Simulation summary

| compound | space group | functional | remark | alloy formation enthalpy from the F-43m parent compounds InSb and GaSb [meV per atom] |
|---|---|---|---|---|
| ordered In0.25Ga0.75Sb | P-43m | LDA (VWN) | doubtful: it includes the strain energy of another functional's geometry | 13.08 |
| ordered In0.75Ga0.25Sb | P-43m | PBE | - | 10.35 |
| CuAu-ordered InGaSb2 | P-4m2 | PW91 | doubtful: it includes the strain energy of another functional's geometry | 15.28 |